Within r²SCAN, the complex formed by substitutional Mg on the Si site and substitutional O on the C site (MgSi–OC) in 4H-carborundum (most favourable atomic arrangement for each defect charge) (remark: not checked against measurements) is found to have an acceptor ionization energy (0/-) of 2.49 eV, a pressure coefficient of the (0/-1) charge transition level with respect to the valence band edge of 19 meV/GPa and a shift per unit pressure of the (0/-1) trap depth measured from the conduction band edge, E_C − E_T of -16 meV/GPa.
Within r²SCAN, the complex formed by substitutional Y on the Hf site and the Cu interstitial (Y_Hf–Cu_i) in m-hafnium(IV) oxide (most favourable atomic arrangement for each defect charge) (remark: not checked against measurements) is found to have a (2+/+) double donor level above the valence band of 0.55 eV, a pressure coefficient of the (+2/+1) charge transition level with respect to the valence band edge of -1 meV/GPa and a shift per unit pressure of the (+2/+1) trap depth measured from the conduction band edge, E_C − E_T of 7 meV/GPa.